Computed values

When Ba2La3Ti3NbO15 (P3c1) is calculated with r2SCAN shifted to the HSE06 gap, the direct optical absorption onset E_onset at 1 μm⁻¹ is 4.49 eV, the theoretical excess of the optical onset over the energy gap is 0.15 eV, the direct optical absorption onset E_onset at 10 μm⁻¹ is 4.80 eV, the direct absorption coefficient at 589 nm is 0.00 per μm and the ideal solar conversion efficiency of a 0.5 micron thick PV cell without phonon-assisted absorption is 0.0 %. When NH4V(NH3)O(PO4) (P21) is calculated with r2SCAN+U+rVV10 shifted to the HSE06 gap, the direct optical absorption onset E_onset at 1 μm⁻¹ is 4.29 eV, the theoretical excess of the optical onset over the energy gap is 0.06 eV, the direct optical absorption onset E_onset at 10 μm⁻¹ is 6.02 eV, the direct absorption coefficient at 589 nm is 0.00 per μm and the ideal solar conversion efficiency of a 0.5 micron thick PV cell without phonon-assisted absorption is 0.0 %. We ran r2SCAN shifted to the HSE06 gap on alpha-Ca(BH4)2 (Fddd) and found that its direct optical absorption onset E_onset at 1 μm⁻¹ is 6.85 eV, its theoretical excess of the optical onset over the energy gap is 0.57 eV, its direct optical absorption onset E_onset at 10 μm⁻¹ is 7.21 eV, its direct absorption coefficient at 589 nm is 0.00 per μm and its ideal solar conversion efficiency of a 0.5 micron thick PV cell without phonon-assisted absorption is 0.0 %. We ran r2SCAN shifted to the HSE06 gap on KVO2(IO3)2 (P21/c) and found that its direct optical absorption onset E_onset at 1 μm⁻¹ is 4.30 eV, its theoretical excess of the optical onset over the energy gap is 0.10 eV, its direct optical absorption onset E_onset at 10 μm⁻¹ is 4.78 eV, its direct absorption coefficient at 589 nm is 0.00 per μm and its ideal solar conversion efficiency of a 0.5 micron thick PV cell without phonon-assisted absorption is 0.0 %. We ran r2SCAN shifted to the HSE06 gap on lammerite (Cu3(AsO4)2) (P21/c) and found that its direct optical absorption onset E_onset at 1 μm⁻¹ is 3.90 eV, its theoretical excess of the optical onset over the energy gap is 0.03 eV, its direct optical absorption onset E_onset at 10 μm⁻¹ is 4.01 eV, its direct absorption coefficient at 589 nm is 0.00 per μm and its ideal solar conversion efficiency of a 0.5 micron thick PV cell without phonon-assisted absorption is 0.1 %. We ran r2SCAN+rVV10 shifted to the HSE06 gap on C10H8Br2CdCl2N2 (P21/c) and found that its direct optical absorption onset E_onset at 1 μm⁻¹ is 4.60 eV, its theoretical excess of the optical onset over the energy gap is 0.44 eV, its direct optical absorption onset E_onset at 10 μm⁻¹ is 5.01 eV, its direct absorption coefficient at 589 nm is 0.00 per μm and its ideal solar conversion efficiency of a 0.5 micron thick PV cell without phonon-assisted absorption is 0.0 %. When Sr2V2O7 (P-1) is calculated with r2SCAN shifted to the HSE06 gap, the direct optical absorption onset E_onset at 1 μm⁻¹ is 4.66 eV, the theoretical excess of the optical onset over the energy gap is 0.14 eV, the direct optical absorption onset E_onset at 10 μm⁻¹ is 4.93 eV, the direct absorption coefficient at 589 nm is 0.00 per μm and the ideal solar conversion efficiency of a 0.5 micron thick PV cell without phonon-assisted absorption is 0.0 %. We ran r2SCAN+U shifted to the HSE06 gap on Li3MnFe2(BO3)3 (P1) and found that its direct optical absorption onset E_onset at 1 μm⁻¹ is 4.17 eV, its theoretical excess of the optical onset over the energy gap is 0.64 eV, its direct optical absorption onset E_onset at 10 μm⁻¹ is 5.90 eV, its direct absorption coefficient at 589 nm is 0.00 per μm and its ideal solar conversion efficiency of a 0.5 micron thick PV cell without phonon-assisted absorption is 0.1 %.